{"compound": "Au at an Pd site in a-Pd80Si20", "system": "avg. over sites", "method": "PBEsol on r2SCAN geometries", "remark": "not checked against measurements; a learned potential made the glass; sites were chosen for an easy hop of the host's atom", "defect-pair binding energy with a neighbouring V_Pd (positive: attractive, negative: repulsive) [eV]": 0.04, "barrier to jump into a neighbouring Pd vacancy [eV]": 0.21}
{"compound": "Zn at an Pd site in a-Pd80Si20", "system": "avg. over sites", "method": "r2SCAN meta-GGA", "remark": "not checked against measurements; a learned potential made the glass; only 2 sites gave a value; sites were chosen for an easy hop of the host's atom", "defect-pair binding energy with a neighbouring V_Pd (positive: attractive, negative: repulsive) [eV]": -0.01}